Calculated properties

ordered Cd0.5Zn0.5Se0.5Te0.25S0.25 [P3m1, #156], neutral antisite Cd on the Te sublattice, 32 atoms per supercell; DFT (PBEsol); average outward relaxation of the first-neighbor shell around the defect 0.056 Å; max. displacement of host atoms 0.086 Å
KLaHf2O6 [I-42m, #121]; SevenNet-l3i5 (machine-learned potential); heat of formation -3.28 eV/atom
TiVO3 [R-3, #148]; DFT (PBEsol); theoretical HOMO-LUMO gap 0.186 eV
InGa2As3 (100) surface [Imm2, #44], slab thickness = 6.1 Å; r2SCAN+D3(BJ)-ATM; CBM depth below vacuum 4.58 eV
MnFeCoNi5 [P4/mmm, #123], neutral Ni-site vacancy (next to 2 Co, 2 Fe, 2 Mn and 6 Ni), 32 atoms per supercell; DFT (PBEsol); electronic density of states near the Fermi level (within about 0.4 eV) 0.962 states/eV per atom; spin polarization around the Fermi energy -17.45 %; net spin magnetisation per cell 40.92 Bohr magnetons; maximum local spin moment 3.126 Bohr magnetons
Co2PtNi3Si6 [Pm, #6], neutral Ni-site vacancy (site 2 of 3), 24-atom simulation cell, with respect to the elemental phases; SevenNet-l3i5 (machine-learned potential); energy of formation 1.23 eV
Li3PS2Se2 (110) surface [Fmm2, #42], slab thickness = 5.8 Å; DFT (PBE); γ_surf 0.27 J m-2
YInAlGaO6 [R3, #146], substitutional Sn impurity at the In site, substitution level 1/4; HSEsol; theoretical largest gap near EF 2.707 eV; theoretical HOMO-LUMO gap 0.654 eV; maximum local spin moment 0.174 Bohr magnetons